First-principles data

We ran r²SCAN on tetragonal Ti3TaIr12 (P4/mmm, #123) and found that its electrons per atom (filled shells, Ti 3d) is 2.8, its band centre from the Fermi level (filled shells, Ti 3d) is -2.61 eV, its electrons per atom (filled shells, Ta 5d) is 3.9, its band centre from the Fermi level (filled shells, Ta 5d) is -3.75 eV, its electrons per atom (filled shells, Ir 5d) is 7.9 and its band centre from the Fermi level (filled shells, Ir 5d) is -3.37 eV.